According to HSE06 ΔSCF on r2SCAN+rVV10 geometries, a C atom (bonded to 3 H and In, and to Al of the surface) of intact adsorbed InMe3 on amorphous Al2O3 with 7.2 F per nm² (coverage 0.90 per nm²) (remark: its lab check passed, but had no case like this; one small patch, and a learned potential made the glass; the surface is metastable, as it has a lower form; at best metastable, as a reacted form is lower; a bond of the surface opens) has a C 1s core ionization energy (relative to the vacuum level of the surface with no adsorbate, calibrated using one experimental peak) of 290.50 eV.